Simulation summary

We ran r²SCAN on La$_{7}$Rh$_{3}$ in P6$_{3}$mc and found that its bulk resistivity times mean free path along the axis where the product is largest is 35.7 ×10⁻¹⁶ Ω m².

We ran r²SCAN on Zr6AuTe2 in P-62m and found that its bulk resistivity times mean free path along the axis where the product is largest is 93.2 ×10⁻¹⁶ Ω m².

When Ti$_{4}$Zn$_{5}$Al$_{2}$ in P2/m is calculated with r²SCAN, the bulk resistivity times mean free path along the axis where the product is largest is 46.2 ×10⁻¹⁶ Ω m².

We ran r2SCAN+rVV10 on RbAgCrTe3 in P21/m and found that its bulk resistivity times mean free path along the axis where the product is largest is 899 ×10⁻¹⁶ Ω m² and its transport spin polarization is 2 %.

We ran r²SCAN on Y$_{2}$ScInN in P4/mmm and found that its bulk resistivity times mean free path along the axis where the product is largest is 22.0 ×10⁻¹⁶ Ω m².

When Bi$_{4}$Sb$_{3}$Te in Pm is calculated with r2SCAN+rVV10, the bulk resistivity times mean free path along the axis where the product is largest is 23.8 ×10⁻¹⁶ Ω m².

We ran r²SCAN on VFe$_{3}$Co in P2$_{1}$/m and found that its bulk resistivity times mean free path along the axis where the product is largest is 15.1 ×10⁻¹⁶ Ω m² and its transport spin polarization is -13 %.

We ran r²SCAN on Pd$_{8}$AlGe$_{2}$ in C2/m and found that its bulk resistivity times mean free path along the axis where the product is largest is 15.4 ×10⁻¹⁶ Ω m².

We ran r²SCAN on Gd$_{3}$Mg$_{3}$Hg$_{2}$Zn in P$\bar{6}$2m and found that its bulk resistivity times mean free path along the axis where the product is largest is 46.4 ×10⁻¹⁶ Ω m².

When Nb3Te2 in P21/m is calculated with r²SCAN, the bulk resistivity times mean free path along the axis where the product is largest is 42.8 ×10⁻¹⁶ Ω m².

We ran r²SCAN on LaPt$_{2}$Cu in R$\bar{3}$m and found that its bulk resistivity times mean free path along the axis where the product is largest is 23.6 ×10⁻¹⁶ Ω m².

When La$_{6}$PtSb$_{2}$ in P$\bar{6}$2m is calculated with r2SCAN+rVV10, the bulk resistivity times mean free path along the axis where the product is largest is 55.0 ×10⁻¹⁶ Ω m² and the transport spin polarization is -1 %.

We ran r²SCAN on IrPt$_{2}$Au in R$\bar{3}$m and found that its bulk resistivity times mean free path along the axis where the product is largest is 12.1 ×10⁻¹⁶ Ω m².

When EuHfRh$_{2}$ in P4/mmm is calculated with r²SCAN, the bulk resistivity times mean free path along the axis where the product is largest is 19.4 ×10⁻¹⁶ Ω m² and the transport spin polarization is -26 %.

When Y$_{2}$CoAgC in P4/mmm is calculated with r²SCAN, the bulk resistivity times mean free path along the axis where the product is largest is 22.2 ×10⁻¹⁶ Ω m².

We ran r²SCAN on YTiP in Pnma and found that its bulk resistivity times mean free path along the axis where the product is largest is 273 ×10⁻¹⁶ Ω m².

When La2Rh5Zn2Bi in P4/mbm is calculated with r²SCAN, the bulk resistivity times mean free path along the axis where the product is largest is 30.3 ×10⁻¹⁶ Ω m².

When Sc6RuPt5 in Cmmm is calculated with r²SCAN, the bulk resistivity times mean free path along the axis where the product is largest is 12.0 ×10⁻¹⁶ Ω m².

When Cu3SbS2 in C2/m is calculated with r²SCAN, the bulk resistivity times mean free path along the axis where the product is largest is 41.3 ×10⁻¹⁶ Ω m².

We ran r²SCAN on Ba$_{2}$Ag$_{6}$In in P$\bar{3}$m1 and found that its bulk resistivity times mean free path along the axis where the product is largest is 21.4 ×10⁻¹⁶ Ω m².

When Ca$_{3}$Ni$_{3}$Zn$_{8}$ in Immm is calculated with r²SCAN, the bulk resistivity times mean free path along the axis where the product is largest is 20.4 ×10⁻¹⁶ Ω m².

We ran r²SCAN on Chevrel-phase YMo$_{6}$S$_{8}$ in R$\bar{3}$ and found that its bulk resistivity times mean free path along the axis where the product is largest is 97.7 ×10⁻¹⁶ Ω m².

We ran r²SCAN on Nb$_{4}$AuZnC$_{2}$ in P$\bar{6}$m2 and found that its bulk resistivity times mean free path along the axis where the product is largest is 19.0 ×10⁻¹⁶ Ω m².

We ran r²SCAN on Y4AuZn3 in P4/mmm and found that its bulk resistivity times mean free path along the axis where the product is largest is 19.6 ×10⁻¹⁶ Ω m².

When RhCuZn$_{6}$ in Pmm2 is calculated with r²SCAN, the bulk resistivity times mean free path along the axis where the product is largest is 18.4 ×10⁻¹⁶ Ω m².

When VW$_{5}$Al$_{2}$ in P$\bar{4}$m2 is calculated with r²SCAN, the bulk resistivity times mean free path along the axis where the product is largest is 19.9 ×10⁻¹⁶ Ω m².

When ScZrCu$_{10}$ in Pmmm is calculated with r²SCAN, the bulk resistivity times mean free path along the axis where the product is largest is 13.9 ×10⁻¹⁶ Ω m².

We ran r²SCAN on Ta$_{3}$Nb$_{4}$Zn in P4/mmm and found that its bulk resistivity times mean free path along the axis where the product is largest is 15.3 ×10⁻¹⁶ Ω m².

We ran r²SCAN on V$_{6}$ZnAl in Amm2 and found that its bulk resistivity times mean free path along the axis where the product is largest is 28.9 ×10⁻¹⁶ Ω m².

When MgPd$_{7}$Au$_{4}$ in P$\bar{1}$ is calculated with r²SCAN, the bulk resistivity times mean free path along the axis where the product is largest is 19.8 ×10⁻¹⁶ Ω m².

When LaNiO$_{3}$ in Pnma is calculated with r2SCAN+U, the bulk resistivity times mean free path along the axis where the product is largest is 38.6 ×10⁻¹⁶ Ω m² and the transport spin polarization is 100 %.

We ran r²SCAN on UCr$_{5}$P$_{3}$ in P2$_{1}$/m and found that its bulk resistivity times mean free path along the axis where the product is largest is 120 ×10⁻¹⁶ Ω m².